Computed values

## gas-phase reaction Sn(OiPr)4 + H2O → Sn(OH)(OiPr)3 + iPrOH
r2SCAN-D4//PBE0-D3(BJ) results
remark: not checked against measurements; the saddle lies below the separated products; the reactants first form a complex; the barrier from the reactants' complex may be much higher
enthalpy of activation at 298 K (one step, relative to separated reactants): -21.7 kJ/mol

## the gas-phase abstraction SiHCl3 + O → SiCl3 + OH
ωB97M-V//ωB97X-D3(BJ) results
remark: this method missed its lab check on activation energies
enthalpic barrier at 298 K from infinitely separated reactants along the triplet reaction path: 5.6 kJ/mol